Calculated properties

| compound | space group | system | theory | remark | result |
|---|---|---|---|---|---|
| Ru₄Rh₃ | No. 176 | neutral Rh-on-Ru antisite defect (Rh_Ru) (next to 5 Rh and 7 Ru), 28-atom supercell | HSE | - | density of states N(E) averaged over approximately E_F ± 0.4 eV 0.830 states/eV per atom |
| Ag₂CuIn₄ | No. 12 | (001) surface plane, film 10.8 angstroms in thickness | r²SCAN | doubtful | density of states N(E) averaged over approximately E_F ± 0.2 eV 0.406 states/eV per atom |
| Hf₅TaC₆ | - | (010)-oriented film, ~15 Å slab cut parallel to {110} of the cubic parent structure, with B occupying the outermost C sites | GGA-PBEsol | - | calculated E_g 0.00 eV |
| Zr₃Ti₃CoSe₂ | No. 189 | Cl substitutional on Se (Cl_Se), 25% Cl-doped | HSE | - | density of states N(E) averaged over approximately E_F ± 0.4 eV 0.490 states/eV per atom |
| Hf₂Nb₇C₆ | No. 1 | - | HSE | doubtful: it includes the strain energy of another functional's geometry | formation enthalpy -0.77 eV per atom |
| VPd₅ | No. 65 | (100) surface plane, film 7.7 angstroms in thickness | HSE | - | magnetic moment 0.30 Bohr magnetons per atom |
| Ir₂Rh₃Co₅ | No. 156 | Fe substitutional on Co (Fe_Co) (site 3 of 5), 20% Fe-doped | PBEsol+DMFT | - | largest long-lived d-shell local moment in the paramagnetic state 1.741 Bohr magnetons; maximum short-time (τ = 0) d-shell moment 2.393 Bohr magnetons |
| Mn₂Au₃Al | No. 99 | (110) surface plane, film 4.8 angstroms in thickness | GGA-PBEsol | doubtful | density of states N(E) averaged over approximately E_F ± 0.2 eV 0.461 states/eV per atom; spin polarization near the Fermi level -19.37 % |
| CsBrF₂ | No. 194 | - | GGA-PBEsol | - | volume per atom 30.7 A^3/atom |
| BaPdZnSb2 | P4/nmm | (110) surface, 7.1 Å film | GGA-PBEsol | - | surface energy σ 0.71 J m-2 |
| RuRhTe4 | P21/c | neutral Te vacancy (next to 2 Rh, 1 Ru and 1 Te), 24-atom cell, from the pure elements | TM | doubtful: it includes the strain energy of another functional's geometry | energy of formation 2.62 eV |
| Sc₂Ni₃Zn | No. 194 | (101̄0) surface plane, film 8.6 angstroms in thickness | r²SCAN | - | mean nearest-neighbour distance 2.494 Å; film thickness measured between the outermost atomic centers 7.233 Å; minimum atomic pair distance r_min 2.303 Å |
| Co₈Sn | No. 139 | - | MACE-MPA-0 (machine-learned potential) | - | bulk modulus 168 GPa |
| Hg2ZnTe3 | I-4m2 | (100) surface, 6.7 Å film | GGA-PBEsol | - | IP 4.92 eV |
| Pb₂SnSeTe₂ | No. 156 | (112̄0) surface plane, film 11.1 angstroms in thickness | SCAN | doubtful: it includes the strain energy of another functional's geometry | surface energy σ 0.33 J m-2 |
| Pd₂Au₅Ag₂ | No. 12 | - | PET-OMAD-S (machine-learned potential) | - | volume per atom 16.3 A^3/atom |